Calculated properties

- gaseous [GaCl2Br]2: PBE0-D3(BJ) shortest Ga-Cl distance (centre to ligand) 2.112 Å, longest Ga-Cl distance (centre to ligand) 2.320 Å, Ga-Br distance (centre to ligand) 2.249 Å, intrinsic atomic orbital charge on the central Ga 0.68 e, Bader charge on the central Ga 1.58 e, distance between the two central atoms 3.260 Å